{"formula": "CoSi2", "sg": "Fm-3m", "case": "sodium interstitial", "xc": "r2SCAN meta-GGA", "Bader charge of Na [e]": 0.73, "magnetic moment of Na [μB]": 0.0, "relaxation volume [Å³]": 12.8, "shortest Na-Si distance [Å]": 2.47, "shortest Na-Co distance [Å]": 2.65}
{"formula": "Na interstitial in a-AlN", "case": "net charge +1, mean of the cells", "xc": "r2SCAN meta-GGA", "remark": "a learned potential made the glass", "Bader charge of Na (at the transition state of migration) [e]": 0.79, "net spin moment (at the transition state of migration) [μB]": 0, "distance from Na to its nearest atom (at the transition state of migration) [Å]": 2.08, "strain energy of the glass (at the transition state of migration) [eV]": 2.33}
{"formula": "one Na atom on free-standing monolayer 1H-MoS2 with a 21.8° tilt boundary of pentagons and heptagons, with S-S bonds", "case": "where it lands", "xc": "r²SCAN+rVV10", "Bader charge of Na [e]": 0.91, "shortest Na-S distance [Å]": 2.77}
{"formula": "low-density amorphous SiO2 with a single Na interstitial", "case": "net charge 0, mean of the cells", "xc": "r2SCAN meta-GGA", "remark": "the glass is a bond-switching model; charge or spin leaves the guest in some cells", "Bader charge of Na (at the start of migration) [e]": 0.72, "net spin moment (at the start of migration) [μB]": 1, "distance from Na to its nearest atom (at the start of migration) [Å]": 2.45, "strain energy of the glass (at the start of migration) [eV]": 1.35}